Computed values

DFT (r2SCAN) gives the (102) surface of As4 Cd1 In2 Sn1 [I-42m, tetragonal] a specific surface energy of 0.58 J/m².
DFT (r2SCAN) predicts that the (110) surface of Mg1 Mo1 O4 [P-1, triclinic] has a specific surface energy of 0.72 J/m².
DFT (r2SCAN) gives the (101) surface of Hg1 La1 Rh1 [Cmcm, orthorhombic] a specific surface energy of 0.80 J/m².
DFT (r2SCAN) gives the (211) surface of Si2 Th2 Y1 [P4/mbm, tetragonal] a specific surface energy of 1.36 J/m².